{"compound": "NbZn", "space_group": "P21/m, no. 11", "system": "keeping the MoZn lattice", "method": "r2SCAN meta-GGA", "mean distance to the closest neighbouring atom [Å]": 2.635, "average of the 14 shortest interatomic distances from the Nb site [Å]": 2.865}
{"compound": "YSc2In3", "space_group": "P4/mmm", "method": "DFT (PBEsol)", "ρ(300 K) [μΩ·cm]": 41}
{"compound": "Au3CuAg2", "space_group": "C2/m", "system": "+3% uniaxial strain along [010]", "method": "PET-MAD-S 1.6 (machine-learned potential)", "strain energy [meV/atom]": 1.996, "uniaxial normal stress (compression negative) [GPa]": 1.477}
{"compound": "MnZn2CoSe4", "space_group": "P-42m", "system": "+0.75% uniaxial strain along [001]", "method": "r2SCAN meta-GGA", "volume per atom [Å³ per atom]": 23}
{"compound": "CSi3", "space_group": "P3m1, no. 156", "system": "pressurized to 10 GPa", "method": "GFN1-xTB (tight binding)", "calculated band gap E_g [eV]": 0.0}
{"compound": "BaMgAs2", "space_group": "P-6m2", "method": "LAK", "calculated band gap E_g [eV]": 0.0}
{"compound": "HfLaOY2", "space_group": "P4/mmm, no. 123", "method": "DFT (PBEsol)", "remark": "without LO-TO splitting", "maximum zone-center phonon frequency (no LO-TO splitting) [cm-1]": 363}
{"compound": "AlGaS3", "space_group": "Cc, no. 9", "method": "DFT (PBEsol)", "total (electronic + ionic) dielectric constant": 10}
{"compound": "NiZnGa", "space_group": "P42/mmc", "method": "HSE06 hybrid DFT", "lowest Γ-point phonon frequency excluding acoustic modes (imaginary reported as negative) [cm-1]": 75.55}
{"compound": "BaO4Sr3", "space_group": "Pm-3m, no. 221", "system": "pressurized to 8 GPa", "method": "r2SCAN meta-GGA", "volume per atom [Å³ per atom]": 17}
{"compound": "F6NiZr", "space_group": "Fm-3m, no. 225", "method": "r2SCAN meta-GGA", "largest atomic spin magnetic moment [μ_B]": 1.784}
{"compound": "InLaYAl", "space_group": "F-43m", "method": "DFT-LDA", "volume per atom [Å³ per atom]": 25}
{"compound": "Be2Cd3S4Se", "space_group": "R3m, no. 160", "method": "MACE-MPA-0 (machine-learned potential)", "single-crystal elastic constant C44 [GPa]": 11.52, "ν_H": 0.371, "longitudinal sound velocity v_l (polycrystalline) [km/s]": 4.345, "S-wave velocity of the polycrystalline material [km/s]": 1.965, "θ_D^el [K]": 236.1}
{"compound": "PdNiGe", "space_group": "P4/nmm", "system": "+0.75% biaxial strain in the (110) plane", "method": "r2SCAN meta-GGA", "remark": "without LO-TO splitting", "maximum zone-center phonon frequency (no LO-TO splitting) [cm-1]": 292}
{"compound": "Au6HfPd2Sc3", "space_group": "I4mm, no. 107", "method": "DFT (PBEsol)", "formation energy per atom [eV per atom]": -0.8}
{"compound": "GaHfZr", "space_group": "P4/nmm, no. 129", "method": "MACE-MPA-0 (machine-learned potential)", "isotropic shear modulus μ (Hill approximation) [GPa]": 32.17, "E_Hill [GPa]": 86.03, "single-crystal elastic constant C11 [GPa]": 110.2, "single-crystal elastic constant C12 [GPa]": 93.75, "single-crystal elastic constant C13 [GPa]": 55.47, "single-crystal elastic constant C33 [GPa]": 164.0}
{"compound": "A15 PtTi3", "system": "pressurized to 1.5 GPa", "method": "HSE06 hybrid DFT", "remark": "without LO-TO splitting", "maximum zone-center phonon frequency (no LO-TO splitting) [cm-1]": 310}
{"compound": "CuI2Rb3", "space_group": "Immm, no. 71", "method": "SG4", "volume per atom [Å³ per atom]": 48}
{"compound": "CHfNV", "space_group": "P-6m2, no. 187", "system": "keeping the HfNbCN lattice", "method": "DFT-LDA", "remark": "doubtful: the average over energy may be far from the value at the Fermi level itself, and can even change the other way", "electronic DOS in a window of about ±0.2 eV centered on the Fermi energy [states/eV per atom]": 0.224}
{"compound": "CuMo2Pt", "space_group": "Pmm2, no. 25", "method": "EAM (force field)", "remark": "without LO-TO splitting", "maximum zone-center phonon frequency (no LO-TO splitting) [cm-1]": 200}
{"compound": "CaMgTe2", "space_group": "P4/mmm, no. 123", "method": "HSE06 hybrid DFT", "calculated band gap E_g [eV]": 0.8}
{"compound": "zinc monosulfide (ZnS)", "space_group": "R3m, no. 160", "lab value": "ZnS (phase not stated): static permittivity 8.3 (bulk value)", "method": "r2SCAN meta-GGA", "total (electronic + ionic) dielectric constant": 8}
{"compound": "NbSSe3W", "space_group": "P3m1, no. 156", "system": "biaxial ε_∥ = -1.6%, (0001) plane", "method": "PBEsol+DMFT", "largest local d moment surviving at long times in the paramagnet [μ_B]": 0.220, "maximum equal-time d-shell moment [μ_B]": 1.699, "quasiparticle mass renormalisation": 1.129}
{"compound": "GeMg4Mn4Sn3", "space_group": "I4mm, no. 107", "method": "DFT-LDA", "electronic DOS in a window of about ±0.4 eV centered on the Fermi energy [states/eV per atom]": 0.752, "spin polarization near the Fermi level [%]": -24.30, "largest atomic spin magnetic moment [μ_B]": 3.314}